DFT results

Ga-doped wurtzite Al₀.₇₅Sc₀.₂₅N with Ga on 8.33% of cation sites, (0001) film, biaxial strain ε = +2%, one Al₃₂Sc₁₂Ga₄N₄₈ quasirandom cell, no domain walls; DFT (LDA) (remark: the same calculation in r2SCAN+rVV10 missed its lab check); effective piezoelectric coefficient d33,f of a clamped film along the film normal 16.22 pm/V
amorphous InGaZnO₄ surface with an OH density of 6.9 nm⁻², reaction O-SiHCl2* + H2O → O-SiHCl(OH)* + HCl (co-reactant's ligand exchange; following O-H* + SiHCl3 → O-SiHCl2* + HCl; the grafted Si is bonded to one O of the surface), 1.16 nm² supercell; r2SCAN+rVV10 (remark: one patch of a glass that a learned potential made; the saddle covers only part of the step); zero-point energy correction to the activation energy from the adsorbed state -0.01 eV; ZPE(TS) − ZPE(separated reactants) 0.11 eV
gaseous Ta(NtBu)H, name: (tert-butylimido)hydridotantalum; B2GP-PLYP-D3(BJ)//ωB97X-D3(BJ) (remark: not checked against measurements; spin-contaminated; lacks the spin-orbit correction); vertical photodetachment energy of the anion 0.95 eV
monoclinic hafnium(IV) oxide in P2₁/c, vacancy–F complex (V_Hf–F_O), charge -3, on the O site with 3 Hf at 2.04 to 2.14 Å, atom: Hf with 6 O at 2.05 to 2.23 Å and 1 F at 2.16 Å, 2.2 Å from the defect; r2SCAN ΔSCF (remark: such values missed their lab check, which had only other elements; the frozen core may make Hf's shifts 10 to 20% too large); Hf 4f XPS chemical shift relative to the defect-free host -0.38 eV; initial-state Hf 4f binding-energy shift with respect to the pristine crystal -0.40 eV; core-hole screening component of the hafnium 4f XPS chemical shift vs. the defect-free crystal 0.02 eV
perovskite-type SrTiO₃ in which cerium replaces 1 of the titanium atoms in 4 formula units, stress-free, space group P1, pseudocubic axes a ≤ b ≤ c; DFT (LDA) (remark: not checked against measurements); cell parameter a 3.927 Å; cell length b 3.927 Å; lattice constant c 4.055 Å; V/f.u. 62.53 Å³; ⟨B–X–B⟩ angle (B = octahedral cation, X = bridging anion) 159.9 deg; greatest deviation of any interaxial angle from 90° 0.3 deg
hydroxylated α-quartz SiO₂(0001) (9.7 geminal silanols/nm²), etch step (*O)2SiF2 + H2S(g) → (*O)SiF2(SH) + *OH (H2S breaking the Si-O back bond), cell area 1.44 nm²; r2SCAN+rVV10; ZPE correction to the activation energy from the adsorbed state -0.06 eV; ΔZPE (separated reactants → TS) 0.01 eV; ΔE_ZPE of adsorption into the pre-reaction state 0.06 eV; vibrational zero-point correction to the product energy with respect to the infinitely separated reactants 0.13 eV
cubic boron nitride, H at an interstitial site, most stable geometry for each charge state; DFT-HSE06 (remark: not checked against measurements); defect relaxation volume for q = 0 5.1 Å³; strain derivative of the formation energy in charge state 0 under tensile biaxial strain in the (001) plane -200 meV/%; dE_f/dε for uniaxial stress ∥ [110] (ε > 0 in tension, q = 0, min. over orientations) -185 meV/%; highest slope of formation energy vs. tensile strain among defect orientations, uniaxial stress along [110], charge 0 -17 meV/%
wurtzite ZnO in P63mc, Mg on Zn's site, neutral, 1e20 defects/cm³; PBEsol (partly with r2SCAN force constants) + T-matrix and Boltzmann transport (remark: the same calculation in r2SCAN missed its lab check); average defect scattering rate of 1.5 THz phonons from mass contrast alone 0.34 ns⁻¹; average defect scattering rate of 2 THz phonons from mass contrast alone 1.0 ns⁻¹; average defect scattering rate of 3 THz phonons from mass contrast alone 9.9 ns⁻¹; average defect scattering rate of 4 THz phonons from mass contrast alone 27 ns⁻¹
clean Mo(110), B atom (in B2H5; bonded to 3 H and B, and to 2 Mo of the surface) of reacted B2H6 (split into B2H5 (on Mo) and H (on Mo)), surface concentration Γ = 0.89 nm⁻²; RPBE ΔSCF on r2SCAN+rVV10 geometries (remark: not checked against measurements; other products may be lower); B 1s XPS chemical shift vs. B bonded to 4 H and B in B₂H₆ vapor with the adsorbate-free substrate's work function added -3.64 eV
P42/nmc tetragonal ZrO₂, Lu on 6.25% of cation sites, compensating O vacancies on 1.56% of O sites, Zr₃₀Lu₂O₆₃ SQS supercell, one configuration, matched to the polar phase's (111) plane at +2% biaxial strain, own lowest-energy orientation; r2SCAN+rVV10 (remark: this method missed its lab check; the tetragonal cell is distorted, and is tetragonal only on average); mean static dielectric constant at fixed strain 56.7; static ε^S33 in the film frame, fourfold axis at ~55° to the film normal 27.8; lowest eigenvalue of the clamped static dielectric tensor 20.3; median principal value of the static relative permittivity tensor, constant strain 37.7; largest principal low-frequency dielectric constant, clamped (fixed strain) 112.2
germanium-silicon bond oxidation by an aqueous etchant of H₂O₂ plus HF in the GeH₂(SiH₃)-SiH₃ cluster used to model SiGe, one-step oxidation by 1 molar preassociated etchant with 3 added explicit waters; ωB97M-V/SMD//B3LYP-D4 (remark: this method missed its lab check; ωB97M-V's barriers for Ge and SiGe are far above those from measured etch rates); electronic part (gas phase) of the Gibbs activation barrier at 25 °C 74.5 kJ/mol; continuum solvation contribution to the Gibbs energy of activation at 25 °C -5.3 kJ/mol; zero-point vibrational energy (ZPVE) contribution to the Gibbs energy of activation at 25 °C -0.3 kJ/mol; thermal enthalpy correction to ΔG‡ (excluding ZPE) at 25 °C 0.4 kJ/mol; contribution of the entropy of activation to ΔG‡ at 25 °C (−TΔS‡) 49.1 kJ/mol
rock-salt AlN co-doped with 4.17 at.% Zn and 2.08 at.% Ta (cation basis), relaxed lattice parameters and positions (zero stress), one Al₄₅Zn₂TaN₄₈ SQS, no configurational averaging; r2SCAN+rVV10; average effective coordination number of Al 5.9; average bond length lav of Al 2.023 Å; average effective coordination number of Ta 6.0; average bond length lav of Ta 2.057 Å; average effective coordination number of Zn 6.0; average bond length lav of Zn 2.126 Å
amorphous Ga-Zn-O with Ga:Zn = 1:2, O atom (bonded to 2 Ga and 1 Zn at 1.81 to 2.05 Å), non-defective cell, melt-quench realization 1; HSE06 on r2SCAN geometries (remark: such values missed their lab check; a learned potential made the glass); C_Q (e²qQ/h) of ¹⁷O 3.83 MHz
gaseous POF3; PBE0-D3(BJ); d_P-O 1.44 Å; d_P-F 1.53 Å
gas-phase reaction Sn(tBu)(NMe2)3 → SnH(tBu)(NMe2)2 + MeN=CH2; transition-state theory on CCSD(T)//PBE0-D3(BJ) (remark: not checked against measurements); log10(k∞/s⁻¹) at 200 °C -12.9; log10(k∞/s⁻¹) at 300 °C -8.3; log10(k∞/s⁻¹) at 400 °C -5.1
2×1-reconstructed Si(100) with both atoms of each dimer terminated by one H apiece, reaction Si-H* + Ru(EtCp)(dmpd) → Si-Ru(EtCp)* + Hdmpd (Ru(EtCp)(dmpd) = (2,4-dimethylpentadienyl)(ethylcyclopentadienyl)ruthenium), surface cell area 1.18 nm², p = 10 Pa; transition-state theory on r2SCAN+rVV10 (remark: this method missed its lab check on sticking probabilities; crowded by its periodic images); activation energy for reaction out of the adsorbed state from the Arrhenius equation at 250 °C 1.57 eV; lg(A/s⁻¹) for the forward reaction of the adsorbed reactant, T = 250 °C 13.3; log10 of the rate constant from the adsorbed state in s⁻¹ at 250 °C -1.9; log10 of the reverse rate constant in s⁻¹ at 250 °C -0.1; base-10 logarithm of the reactive sticking coefficient, 250 °C -14.6
dissociation of an isolated CoHF₂ molecule into CoHF and F⁻ upon capture of a free electron; r2SCAN-D4//ωB97X-D3(BJ) (remark: not checked against measurements); 0 K thermochemical limit for the reaction 0.92 eV
clean W(110), AlCl3 adsorbed on a full inhibitor layer of aniline (bound by aniline → C6H6N* + ½ H2; 2.0 per nm²), less one molecule per cell,, surface cell area 1.48 nm²; rev-vdW-DF2//r2SCAN+rVV10 (remark: not checked against measurements); energy change on adsorption of the intact molecule (negative if bound) -2.81 eV
F-atom loss on electron ionization of gaseous SiF₂I (products: SiFI⁺ + F + 2 e⁻); B2GP-PLYP-D3(BJ)//ωB97X-D3(BJ) (remark: not checked against measurements); 0 K thermochemical limit for the reaction 14.01 eV
amorphous In-Zn-O with In:Zn = 5:1, O atom (bonded to 3 In; 3.50 Å from the defect) at an O vacancy holding one H (charge +1; as H on metal; the missing O was bonded to 3 In and 1 Zn; nearest metals In at 2.0 Å, Zn at 2.5 Å, In at 2.6 Å, In at 2.8 Å and In at 3.0 Å); DFT-r2SCAN (remark: such values missed their lab check; a learned potential made the glass); C_Q (e²qQ/h) of ¹⁷O 4.05 MHz; quadrupolar asymmetry parameter ηQ 0.76
substitutional N on the O site in amorphous In-Ga-O (In:Ga = 1:1), O site with Ga–O = 2.02 Å and In–O = 2.09, 2.17, 2.33 Å before defect formation; DFT-HSE06 (remark: a learned potential made the glass; not checked against measurements, and a related check on crystals missed; a single hole may be bound too weakly; one site in one model); donor ionization energy (0/+) 1.20 eV; (-/0) level's depth below the conduction band minimum 1.74 eV; (0/+) level relative to the valence band maximum 1.64 eV; acceptor ionization energy (-/0) 1.10 eV
amorphous oxide with a metal composition of In:Ga:Zn = 5:1:6, In atom (neighbours O at 2.05, 2.09 and 2.22 Å; nearest metal Zn at 3.09 Å; 2.04 Å from the defect) with the most spin in its sphere at an O vacancy (charge +1; the missing O was bonded to 1 In and 3 Zn; nearest metals In at 2.0 Å, Zn at 2.4 Å, Zn at 2.5 Å, Zn at 2.7 Å and Zn at 3.7 Å); DFT-r2SCAN (remark: a learned potential made the glass; this form is never the stable one in HSE06); local s spin magnetization inside the PAW sphere 0.148 electrons; p component of the local spin magnetization in the PAW sphere 0.110 electrons; d-projected spin population within the atomic PAW sphere -0.005 electrons
(010)-oriented freestanding β-Ga₂O₃ (C2/m) film 7 cation layers thick, orientation given in the axes of a 12.2 × 3.0 × 5.8 Å cell, both faces clean; r2SCAN+rVV10 (remark: not checked against measurements; it may have no barrier to the lower form; only metastable); average Bader charge on the cations of cation plane 7, counting from the surface of higher vacuum energy 1.84 e
amorphous oxide with a metal composition of In:Ga:Zn = 1:3:2, In atom (bonded to 5 O; 3.93 Å from the defect) at an O vacancy holding one H (charge -1; as H on metal; the missing O was bonded to 2 In, 1 Ga and 1 Zn; nearest metals Ga at 1.8 Å, In at 1.9 Å, Zn at 2.6 Å, In at 3.0 Å and Ga at 3.6 Å); DFT-r2SCAN (remark: such values missed their lab check, which had only other elements; a learned potential made the glass; it may ionize in a larger cell; metals trap two of the electrons, and in HSE06 such forms are almost never as stable as charge +1); ¹¹⁵In C_Q -200 MHz; quadrupolar asymmetry parameter ηQ 0.18